First-principles data

1. AuTe2S in Cm: r²SCAN mean distance from the Au site to its 5 nearest neighbours 2.777 Å